At the DFT (r2SCAN) level, orthorhombic Ni4InSb (Cmcm) shows an E_f of -0.14 eV per atom.

According to r2SCAN0, rhombohedral Mg8Sc15RhO32 (R-3m) has an E_f of -3.52 eV per atom.

At the DFT (r2SCAN) level, triclinic Cs8K8Pb15OsCl48 (P1) shows an E_f of -1.69 eV per atom.

According to DFT (r2SCAN), ScMgIn (P63/mmc) has an E_f of -0.39 eV per atom.

At the DFT (r2SCAN) level, orthorhombic SrTb2O4 (Pnma) shows an E_f of -3.62 eV per atom.

According to DFT (r2SCAN), orthorhombic CaSn2O4 (Imma) has an E_f of -2.07 eV per atom.

According to DFT (r2SCAN), antiperovskite Pr3InN has an E_f of -0.99 eV per atom.

According to DFT (r2SCAN), cubic HfVF6 (Fm-3m) has an E_f of -3.69 eV per atom.